First-principles data

With PBEsol, we obtain for the band of the O-H stretch of OH bonded to two Zn (one mode per cell) at the reacting site after the step O-H* + O-SiH2(NEt2)* → (O)2SiH2* + HNEt2 (earlier: SiH2(NEt2)2 binds at O-H and loses NEt2 as HNEt2) on OH-terminated amorphous InGaZnO$_{4}$ (6.9 OH nm⁻²) (1.2 nm² supercell) (remark: not checked against measurements; one small patch, and a learned potential made the glass; the product may have lower forms) an infrared intensity I$_{⊥}$ (per cell, field perpendicular to the surface plane) of 19 km/mol.

With rev-vdW-DF2, we obtain for an ordered monolayer of the phosphonic acid C10H6F17O3P (R-PO(OH)2 → RPO3H* + H*, R = 1H,1H,2H,2H-perfluorodecyl, H* on a surface anion) on clean GaN(10-10) surface (packing density 2.43 molecules/nm², 2 per supercell) (remark: protons moved, so the layer isn't quite the equation's product) a number of gauche defects in the tails of 1 per cell, an average number of bonds formed with the substrate of 2 per molecule and a mean d(O_mol–Ga_surf) of 1.85 Å.

Calculations on a gain peak (mostly the O-H stretch of hydrogen-bonded OH bonded to Si) in the infrared difference spectrum (after less before, reacting groups only, field normal to the surface, 20 cm-1 line width) of the step O-HfCl3* + H2S → O-HfCl2(SH)* + HCl (earlier: HfCl4 binds at O-H and loses Cl as HCl) on hydroxylated α-cristobalite SiO$_{2}$(101) (single silanols, 4.9 OH/nm²) (1.6 nm² supercell) with r2SCAN+rVV10 (remark: such values missed their lab check in r2SCAN+rVV10; the product may have lower forms) yield an ω$_{harm}$ of 3396 cm-1.

With ωB97M-V/SMD//B3LYP-D4, we obtain for the first transition state in the aqueous cleavage of the Si-H bond of Si(OSiH3)2(SiH3)-H (a cluster model of silicon's native oxide) by water (helped by H3PO4) (3 further explicit waters, etchant at 1 mol/L, associative path; at this point: Si-O forms and 2 H transfers) a WBI(Si–H_leaving) of 0.84, an IAO atomic charge at the Si centre of 1.21 e, an IAO-derived partial atomic charge on the H being displaced of -0.22 e and a forming-bond Si–O Wiberg index of 0.51.

With CCSD(T)//ωB97X-D3(BJ), we obtain for the gas-phase dissociative ionization e⁻ + Ta(NEt)Br3 → TaBr3 + NEt⁺ (rearranged) + 2 e⁻ (remark: not checked against measurements; a ground state's spin is unsure) a thermochemical onset at 0 K of 13.43 eV.

Calculations on a pair made of a Ga-on-Al substitution and a La-on-Al substitution in alpha-alumina [R-3c, #167] (charge +2, spin 1, about C1 symmetry, nucleus: O with 4 Al at 1.87 to 2.24 Å and 1 O at 2.11 Å, 7.3 Å from the atom with the most spin) with DD-PBE0 on HSE06 geometries yield a ¹⁷O Fermi contact term of -31.6 MHz, a uniaxial hyperfine constant b of the oxygen-17 nucleus (A∥ = a + 2b) of -48.5 MHz, a ¹⁷O nuclear quadrupole coupling e²Qq/h of -10.1 MHz and an integrated spin magnetization in the atom's Voronoi volume of 0.592 electrons.

With HSE06 ΔSCF on r2SCAN+rVV10 geometries, we obtain for a C atom (bonded to H, C and 2 Co) of intact adsorbed dicobalt hexacarbonyl tert-butylacetylene on hydroxylated monoclinic ZrO2(-111), with 4.5 bridging OH per nm² (coverage 0.75 per nm²) (remark: its lab check passed, but had no case like this; at best metastable, as a reacted form is lower; less sure, as electrons probably drifted into a level that the hole pulls down) a BE(C 1s) relative to E$_{vac}$ of the surface prior to adsorption (single-line experimental calibration) of 289.29 eV.

With r2SCAN, we obtain for Ba- and Ta-codoped o-ZrO$_{2}$ (Pca2₁), Ba at 6.25% and Ta at 12.5% of the cation sublattice (fully relaxed, single Zr$_{26}$Ta$_{4}$Ba$_{2}$O$_{64}$ SQS) (remark: not checked against measurements) a bulk modulus K (VRH) of 151 GPa and a G$_{VRH}$ of 88 GPa.

With r2SCAN+rVV10, we obtain for the reaction H2O(g) → OH* + H* (dissociative adsorption; OH goes to the In atom and H to the P atom) at two top atoms that face each other across a trough (bare In and bare P) on clean InP(110) (1.47 nm² cell) (remark: charges from the smooth valence density) an effective Bader charge at the TS geometry of the In atom taking part in the reaction of 1.11 e, an effective Bader charge at the TS geometry of the P atom taking part in the reaction of -0.65 e, an effective Bader charge at the TS geometry of the O atom taking part in the reaction of -1.26 e and an effective Bader charge at the TS geometry of the H atom taking part in the reaction of 0.13 e.

With LAK on r2SCAN geometries, we obtain for an H atom (neighbours Zn at 1.72 Å (which has 3 O), Zn at 1.73 Å (3 O); nearest O at 2.65 and 2.85 Å) at interstitial H (charge -1; as H on metal; nearest metals Zn at 1.7 Å, Zn at 1.7 Å, Ga at 2.5 Å, Ga at 3.1 Å and Ga at 3.3 Å) in amorphous Ga-Zn-O with Ga:Zn = 2:1 (remark: such values missed their lab check, which had only other elements; a learned potential made the glass; usually not the lowest form at this charge; includes a lasting rearrangement of the glass) a ²H QCC (C_Q) of 0.052 MHz and a η$_{Q}$ of 0.60.

With optB88-vdW//rev-vdW-DF2, we obtain for the reaction RhH(PF3)4* → RhH(PF3)3* + PF3* on Rh(111) precovered with 1.9 PF3 per nm² (1.57 nm² cell) (remark: the same calculation in rev-vdW-DF2 missed its lab check on clean surfaces' barriers) a forward barrier E$_{a}$,fwd, referenced to the adsorbed reactant of 0.03 eV and an energy of the activated complex relative to the reactant in the gas phase of -2.01 eV.

Calculations on N penetration into CoSi(100) (Co/Si termination) (1.3 N atoms/nm², from the lowest-energy site within 2.15 Å below the surface to the lowest-energy site at a depth of 2.15–4.3 Å) with RPBE on rescaled rev-vdW-DF2 geometries (remark: not checked against measurements; a lower route may have been missed) yield an overall classical barrier height (ZPE excluded) of 1.64 eV.

Calculations on one Kr atom in amorphous-phase TiSi$_{2}$O$_{6}$ (at one cell's bottleneck, in a ring of 2 Ti, 4 Si and 6 O atoms, centred 1.86 Å from the nearest atom of the undisturbed glass, closest contact Kr to O 2.73 Å) with r2SCAN+rVV10 (remark: not checked against measurements; a learned potential made the glass) yield an activation energy for permeation, from the gas phase to the top of the easiest path through the glass of 1.97 eV, a diffusion activation energy E$_{D}$ (maximum along the most favourable pathway through the glass, measured from the most stable site) of 2.25 eV and a zero-point energy (ZPE) correction to the energy barrier for permeation of 0.02 eV.

With LAK on r2SCAN geometries, we obtain for an O atom (bonded to 4 In; 2.83 Å from the defect) at interstitial H (charge +1; as a hydroxyl; nearest metals Zn at 2.4 Å, In at 2.6 Å, In at 2.8 Å, In at 2.8 Å and In at 3.4 Å) in amorphous In-Zn-O with In:Zn = 2:1 (remark: such values missed their lab check; a learned potential made the glass; includes a lasting rearrangement of the glass) a ¹⁷O NMR quadrupolar coupling parameter C_Q of 1.96 MHz.

Calculations on an O atom (neighbours Ga at 1.91 Å (which has 4 O), Ga at 1.98 Å (4 O), Zn at 2.03 Å (4 O), In at 2.29 Å (5 O); 3.05 Å from the defect) at an O vacancy (charge +2; the missing O was bonded to 2 In and 2 Zn; nearest metals Zn at 2.2 Å, Zn at 2.2 Å, Ga at 2.7 Å, In at 2.8 Å and In at 2.9 Å) in amorphous In-Ga-Zn-O (In:Ga:Zn = 1:1:4) with LAK on r2SCAN geometries (remark: such values missed their lab check; a learned potential made the glass; the sign means little, as η is near 1) yield a ¹⁷O NMR quadrupolar coupling parameter C_Q of -2.14 MHz and a η$_{Q}$ of 0.97.

Calculations on an O atom (bonded to 1 In, 1 Ga and 1 Zn; 2.72 Å from the defect) at an O vacancy (charge 0; the missing O was bonded to 1 In, 2 Ga and 1 Zn; nearest metals In at 1.6 Å, Ga at 1.6 Å, Ga at 2.7 Å, Zn at 3.1 Å and Ga at 3.2 Å) in amorphous In-Ga-Zn oxide (In:Ga:Zn = 3:2:1) with r2SCAN (remark: such values missed their lab check; a learned potential made the glass; the structure isn't a minimum in HSE06) yield a ¹⁷O NMR quadrupolar coupling parameter C_Q of 5.71 MHz and a η$_{Q}$ of 0.57.

Calculations on an Ru atom inserted into amorphous Sc$_{2}$O$_{3}$ (in charge state 0, mean value across supercells) with PBEsol on r2SCAN geometries (remark: not checked against measurements; a learned potential made the glass) yield an E$_{m}$ for migration 10 Å away from the lowest-energy site of 2.26 eV.

Calculations on the gas-phase dissociative electron attachment e⁻ + MnCp(CO)(SMe2) → Mn(CO)(SMe2) + Cp⁻ with B2GP-PLYP-D3(BJ)//ωB97X-D3(BJ) (remark: not checked against measurements; spin-contaminated) yield a thermochemical onset at 0 K of 2.19 eV.

Calculations on a near-interface Si vacancy in Si$_{3}$N$_{4}$/Si(111) (depth 7.0 Å in Si (interface 1), site coordinated by 4 Si) with HSE06 (remark: one site in one model; one charge is only metastable; a nearby site is lower; a lower state of another sort isn't counted; not converged with the cell's size; this method missed its lab check) yield a vertical (Franck–Condon) transition level from charge state -1 to -2, above E$_{V}$ of Si of 1.36 eV, an ionic relaxation energy in charge state -2 after a vertical transition from charge state -1 of 0.17 eV, a vertical (Franck–Condon) transition level from charge state -2 to -1, above E$_{V}$ of Si of 0.92 eV, an ionic relaxation energy in charge state -1 after a vertical transition from charge state -2 of 0.27 eV and a mass-weighted atomic displacement on charge capture or emission, ΔQ (-1/-2) of 2.9 amu^½ Å.

With r2SCAN+rVV10, we obtain for the ligand transfer F* + AlCl2(CH3) → Cl* + AlFCl(CH3), which hands Cl to a top Sn atom (originally bonded to 5 O and 1 F) on fluorinated (110)-oriented rutile SnO$_{2}$ with a surface fluorine concentration of 9.3 atoms nm⁻² (surface unit cell of 1.29 nm²) (remark: sensitive to the slab's thickness) a ZPE correction to the activation energy from the adsorbed state of -0.01 eV, a ΔZPE of the transition state relative to the separated reactants of 0.03 eV and a zero-point energy correction to the pre-reaction adsorption energy of 0.04 eV.

Calculations on an O vacancy near the interface of amorphous ZrO2 on amorphous Al2O3 (0.6 Å into the amorphous ZrO2 from interface 1, at a site bonded to 3 Zr) with HSE06 (remark: one site in one model; not converged with the cell's size; this method missed its lab check; includes rebonding) yield an energy of the vertical +1 → 0 charge transition level measured from the valence band edge of amorphous ZrO$_{2}$ of 5.07 eV, an ionic relaxation energy in charge state 0 after a vertical transition from charge state +1 of 1.05 eV, an energy of the vertical 0 → +1 charge transition level measured from the valence band edge of amorphous ZrO$_{2}$ of 2.94 eV, an ionic relaxation energy in charge state +1 after a vertical transition from charge state 0 of 1.08 eV and a mass-weighted atomic displacement on charge capture or emission, ΔQ (+1/0) of 12.4 amu^½ Å.

Calculations on Nb on W's site beside F on Se's site in free-standing monolayer 2H-WSe2 with r2SCAN+rVV10 (remark: a lower bound, as the guest's own compounds aren't counted; not checked against measurements) yield a neutral-state formation energy ΔH$_{f}$ (W-rich limit, Nb in equilibrium with bcc Nb and F with F$_{2}$ gas) of -3.92 eV and a neutral-state formation energy ΔH$_{f}$ (Se-rich limit, Nb in equilibrium with bcc Nb and F with F$_{2}$ gas) of -4.73 eV.

With PBE0-D3(BJ) on r2SCAN+rVV10 geometries, we obtain for the reaction Si-O + H2 → Si-H + H-O of one molecule with one Si-O bond in amorphous-phase La$_{2}$Si$_{2}$O$_{7}$ (avg. over 3 typical bond sites) (remark: barely checked against measurements; a learned potential made the glass; probably about 0.2 eV too low, to judge by coupled cluster on molecules; the search is unsure in glasses with a metal; at some sites the attacked bond doesn't fully break) a ΔE‡ (relative to the separated gas molecule and glass) of 2.41 eV.

With PBEsol with a finer k-mesh on r2SCAN+rVV10 geometries, we obtain for ferroelectric t-PbZr$_{0.5}$Ti$_{0.5}$O$_{3}$(001) (P4mm) between (001)-oriented silver plates with no voltage across them (16 cation planes thick, ending in (Zr,Ti)O2 below and PbO above, ordered alloy, fcc Ag strained to fit the film, single domain) (remark: not checked against measurements; an interface reacted) an energy asymmetry between the polar states, E(P$_{up}$) − E(P$_{down}$) of -1.02 J m-2.

With r2SCAN ΔSCF, we obtain for an Ir-on-Si substitution in zinc-blende SiGe (an ordered alloy, charge -1, atom: Si with 4 Ge at 2.39 to 2.40 Å, 4.1 Å from the defect) (remark: such values missed their lab check; metastable, as the same atoms form a lower defect; the ground state's spin is unsure; one k-point can split like atoms by about 0.3 eV; the frozen core may make Si's shifts 10 to 20% too large) a Si 2p core-level shift (CLS) referenced to the ideal bulk crystal of -0.47 eV, an initial-state Si 2p binding-energy shift with respect to the pristine crystal of -0.43 eV and a final-state contribution to the Si 2p core-level shift relative to the perfect crystal of -0.04 eV.

With r2SCAN, we obtain for the fcc Ir Σ9 (221)[1-10] symmetrical tilt grain boundary containing Cu (substitutional solute on the Ir site, 1.13 atoms nm⁻²) a minimum Cu-Ir distance of 2.53 Å, a q$_{Bader}$(Cu solute) of 0.37 e and a solute-induced expansion normal to the boundary (relative to the clean boundary) of -0.01 Å.

Calculations on the band of the bend of GeH bonded to three Si (4 modes per cell) at the reacting site before the step H* + H* → H2(g) (at two neighbouring top atoms (Ge-H and Ge-H)) on H-terminated Si(111) (1.2 nm² supercell) with r2SCAN+rVV10 yield a harmonic vibrational frequency of the band's lowest mode of 568 cm-1 and a harmonic wavenumber of the highest mode in the band of 579 cm-1.

Calculations on the reaction HCOOH* → HCO* + OH* on Ru(10-15) precovered with 1.2 dmpd per nm² (1.69 nm² cell, dmpd: 2,4-dimethylpentadienyl) with harmonic transition-state theory on r2SCAN+rVV10//rev-vdW-DF2 (remark: the same calculation in rev-vdW-DF2 missed its lab check on clean surfaces' barriers; any barrier to entering the layer is left out) yield a log10(reaction probability per collision from the gas) at 300 °C, site blocking by the layer ignored of 0.0.

With optB86b-vdW on r2SCAN geometries, we obtain for Sb dissolved in trigonal tantalum hemicarbide (Ta$_{2}$C) [P-3m1, #164] (Δμ$_{i}$ ≤ 0 and vacancy E$_{f}$ ≥ 0 as the only bounds on the rich limits, no limits from other compounds) (remark: the same calculation in r2SCAN missed its lab check) an equilibrium E$_{a}$ for Ta-vacancy-assisted diffusion from the ground-state site, Ta-rich of 8.43 eV and an equilibrium E$_{a}$ for Ta-vacancy-assisted diffusion from the ground-state site, C-rich of 7.43 eV.

With HISS, we obtain for a normal Si–Si bond plus 2 extra Cl atoms near the interface of SiO$_{2}$ with Si(001) (model 2) (1.9 angstroms inside the silicon from interface 1) (remark: one site in one model; its depth differs with its charge; not checked against measurements) a defect passivation energy with chemical potentials set by Cl$_{2}$ molecules (Fermi energy at Si midgap, negative if exothermic) of -1.64 eV and a passivation reaction energy (negative if exothermic) from 2 HCl, releasing H2 (Fermi level at mid-gap of Si) of 0.40 eV.

Calculations on a Ni-on-Y substitution in cubic yttrium oxide (Y site, CN = 6 (O), d$_{avg}$ = 2.28 Å, M = 1 μB (q = -2), 0 μB (q = -3), metastable at q = -3) with HSE06 (remark: it has rearranged away from the named sites; one charge would lose its carrier to a band) yield a mass-weighted structural difference ΔQ = (Σ m$_{i}$ ΔR_i²)^½ between charge states -2 and -3 of 5.35 amu^½ Å and a peak atomic displacement for the -2/-3 charge-state pair of 0.61 Å.

Calculations on a pair made of a F-on-O substitution and a Zn-site vacancy in zinc oxide (ZnO) (μ$_{tot}$(q = 0) = 1 μB, μ$_{tot}$(q = -1) = 0 μB) with HISS (remark: such values missed their lab check) yield a vertical emission energy for recombination of a conduction band electron with the defect in charge state 0 of 1.09 eV, a vertical optical ionization energy, electron to the conduction band, initial charge state -1 of 3.10 eV, a vertical emission energy for radiative hole capture at charge state -1 of 0.37 eV and a Franck-Condon photoionization energy for hole release from charge 0 of 2.37 eV.